- copper(I) tetracyanoborate (No. 215), copper-site molybdenum, 1 out of 4: HSE12s (remark: doubtful: the cell's symmetry or starting geometry may have kept it from a lower structure) theoretical energy of the lowest unoccupied state relative to the highest occupied state 0.303 eV
- Ni5AlSeS (No. 63): DFT (LDA) theoretical E_g 0.0 eV
- HfTi5C3N3 (No. 99), neutral carbon on the nitrogen site (site 3 of 3), 48-atom supercell, referenced to the pure elements: hybrid DFT (HSE06) (remark: doubtful: it includes the strain energy of another functional's geometry) formation energy 1.3 eV
- (11-20)-oriented ordered In0.75Ga0.25P0.25Sb0.75 surface (No. 160), 8.8-Å-thick slab: HISS VBM depth below vacuum 5.3 eV
- Pt2Ag3 (No. 139): DFT-PBEsol (remark: without LO-TO splitting) highest optical phonon frequency at Γ 185 cm-1
- PtPd2Al (No. 140): PET-OMAD-S (machine-learned potential) lowest zone-center optical phonon frequency (negative if imaginary) 60.86 cm-1
- YSc3In2N6 (P-3m1), neutral Sc-on-In antisite, 36-atom cell: HISS theoretical maximum bandgap in the neighbourhood of the Fermi energy 2.471 eV, theoretical energy of the lowest unoccupied state relative to the highest occupied state 2.471 eV
- MgYPt4Al2 (No. 166): hybrid DFT (HSE06) N(E) within ~0.2 eV of E_F 0.366 states/eV per atom
- MoSi2-type Cr2Al, aluminum-site germanium, 1 out of 9: DFT-PBEsol substitution energy E_sub 0.0 eV
- PdPt2NiGe2 (P3m1), Au substituting for Pt (next to 4 Ge, 3 Pd and 3 Pt), 1 in 12: hybrid DFT (HSE06) N(E) within ~0.4 eV of E_F 0.247 states/eV per atom
- (110)-oriented Zr2TiNb2N5 surface (No. 107), 6.6-Å-thick slab: hybrid DFT (HSE06) (remark: doubtful: the cell's symmetry or starting geometry may have kept it from a lower structure) N(E) within ~0.2 eV of E_F 0.235 states/eV per atom
- Zr5Ge3 (No. 69), germanium-site gallium (9-fold site), 1 out of 12: hybrid DFT (HSE06) substitution energy E_sub 0.8 eV
- calcium pyroniobate (No. 227), oxygen-site carbon (next to 4 Ca), 1 out of 28: DFT (r2SCAN) (remark: doubtful: two programs disagree under PBEsol) highest spin moment of any atom 0.851 Bohr magnetons
- 413 MAX phase Ti4AlN3, aluminum-site antimony, 25% Sb doping: PBEsol+DMFT largest screened d-shell local moment in the paramagnetic phase 0.226 Bohr magnetons, maximum instantaneous local moment of a d shell 1.587 Bohr magnetons
- (110)-oriented MoRuAl surface (No. 107), 10.4-Å-thick slab: BEEF-vdW work function φ 4.8 eV
- ordered ZrPdCuGa0.5Al0.5 (No. 115): DFT-PBEsol N(E) within ~0.4 eV of E_F 0.438 states/eV per atom